Computed values

## TaS2 in R-3m
rMGGAC results
theoretical bandgap: 0.00 eV

## KNaBeGeCl$_{6}$ in #146, +2% equibiaxial strain in (0001)
DFT (PBEsol) results
theoretical bandgap: 3.98 eV

## Au$_{2}$Ni$_{2}$In$_{2}$BiSb in #6, lattice fixed to that of Co$_{2}$Ni$_{2}$In$_{2}$BiSb
r2SCAN meta-GGA results
theoretical bandgap: 0.00 eV

## Fe7Co2 in P-3m1, +1.5% biaxial strain in the (0001) plane
DFT (PBEsol) results
theoretical bandgap: 0.00 eV

## BaPbTa2O6 in P4/mmm, +2% biaxial strain in the (001) plane, other dimensions held
MS2 results
theoretical bandgap: 0.00 eV

## Al$_{8}$PAs$_{3}$Sb$_{4}$ in #5, uniaxial strain ε = -1.5% along [010]
optB88-vdW results
theoretical bandgap: 1.23 eV

## Hf$_{5}$Cd$_{4}$Al in #123, +1.5% (001) biaxial strain, out-of-plane dimension fixed
r2SCAN meta-GGA results
theoretical bandgap: 0.00 eV

## InGaBi2 in Fdd2
HSE06 hybrid DFT results
theoretical bandgap: 0.00 eV